Simulation summary

r2SCAN, for the best-conducting or the mean polarisation gives Ge2MgSr2 (P4/mbm) (remark: above a zero of ε1 at 0.62 eV that is too damped to count) a lowest plasmon resonance energy (max-conductivity or avg. polarization) of 12.35 eV. r2SCAN+rVV10, for the best-conducting or the mean polarisation gives P2RbRh2 (I4/mmm) (wavelength: 633, thickness: 10) a lowest plasmon resonance energy (max-conductivity or avg. polarization) of 13.95 eV. r2SCAN, for the best-conducting or the mean polarisation gives In2NbS2 (R3m) (wavelength: 633, thickness: 10) a lowest plasmon resonance energy (max-conductivity or avg. polarization) of 4.15 eV. r2SCAN, for the best-conducting or the mean polarisation gives 1T-PtTe2 a lowest plasmon resonance energy (max-conductivity or avg. polarization) of 19.22 eV. r2SCAN, for the best-conducting or the mean polarisation gives CaNiSi2 (Cmcm) a lowest plasmon resonance energy (max-conductivity or avg. polarization) of 16.01 eV. PBEsol, for the best-conducting or the mean polarisation gives Sc2PtAu (P4/mmm) (wavelength: 633, thickness: 10) (remark: above a zero of ε1 at 2.41 eV that is too damped to count) a lowest plasmon resonance energy (max-conductivity or avg. polarization) of 11.60 eV. r2SCAN, for the best-conducting or the mean polarisation predicts that O3-NaS2Ti (remark: above a zero of ε1 at 0.20 eV that is too damped to count) has a lowest plasmon resonance energy (max-conductivity or avg. polarization) of 1.37 eV. r2SCAN, for the best-conducting or the mean polarisation predicts that AuCa (Pnma) (remark: above a zero of ε1 at 2.84 eV that is too damped to count) has a lowest plasmon resonance energy (max-conductivity or avg. polarization) of 7.98 eV. PBEsol, for the best-conducting or the mean polarisation predicts that Cu3GaSr4 (P-6m2) (wavelength: 555, thickness: 10) has a lowest plasmon resonance energy (max-conductivity or avg. polarization) of 7.39 eV. r2SCAN, for the best-conducting or the mean polarisation gives CuHg3Mg5 (P63/mcm) a lowest plasmon resonance energy (max-conductivity or avg. polarization) of 10.64 eV. r2SCAN+rVV10, for the best-conducting or the mean polarisation gives Cl2SSc2 (P-3m1) a lowest plasmon resonance energy (max-conductivity or avg. polarization) of 2.88 eV. PBEsol, for the best-conducting or the mean polarisation predicts that AuSr (Pnma) (wavelength: 633, thickness: 10) (remark: above a zero of ε1 at 0.63 eV that is too damped to count) has a lowest plasmon resonance energy (max-conductivity or avg. polarization) of 7.31 eV. r2SCAN, for the best-conducting or the mean polarisation predicts that alpha-AlB4Lu (remark: above a zero of ε1 at 3.90 eV that is too damped to count) has a lowest plasmon resonance energy (max-conductivity or avg. polarization) of 20.36 eV. PBE, for the best-conducting or the mean polarisation predicts that LiMg3Sr2 (P63/mmc) (wavelength: 300, thickness: 10) has a lowest plasmon resonance energy (max-conductivity or avg. polarization) of 8.82 eV. r2SCAN, for the best-conducting or the mean polarisation gives InLiTl (P4mm) a lowest plasmon resonance energy (max-conductivity or avg. polarization) of 10.62 eV. r2SCAN, for the best-conducting or the mean polarisation gives Zr2Ir (I4/mcm) (wavelength: 633, thickness: 10) (remark: above a zero of ε1 at 2.65 eV that is too damped to count) a lowest plasmon resonance energy (max-conductivity or avg. polarization) of 16.04 eV. r2SCAN, for the best-conducting or the mean polarisation predicts that NbS2Sn (P-6m2) has a lowest plasmon resonance energy (max-conductivity or avg. polarization) of 3.96 eV. r2SCAN+rVV10, for the best-conducting or the mean polarisation predicts that Cu2PdSn (F-43m) has a lowest plasmon resonance energy (max-conductivity or avg. polarization) of 2.18 eV. r2SCAN+rVV10, for the best-conducting or the mean polarisation gives BFY (Cmcm) a lowest plasmon resonance energy (max-conductivity or avg. polarization) of 2.39 eV. r2SCAN+rVV10, for the best-conducting or the mean polarisation predicts that CNb2S2 (R-3m) has a lowest plasmon resonance energy (max-conductivity or avg. polarization) of 22.14 eV. r2SCAN+rVV10, for the best-conducting or the mean polarisation gives CsIn2C4 (Pmma) a lowest plasmon resonance energy (max-conductivity or avg. polarization) of 7.06 eV. r2SCAN+rVV10, for the best-conducting or the mean polarisation predicts that In2LiMg2 (R-3m) has a lowest plasmon resonance energy (max-conductivity or avg. polarization) of 11.25 eV. r2SCAN, for the best-conducting or the mean polarisation predicts that KTl2 (P63/mmc) has a lowest plasmon resonance energy (max-conductivity or avg. polarization) of 9.15 eV. r2SCAN, for the best-conducting or the mean polarisation gives SrNi2Si2 (I4/mmm) (remark: above a zero of ε1 at 3.60 eV that is too damped to count) a lowest plasmon resonance energy (max-conductivity or avg. polarization) of 15.14 eV.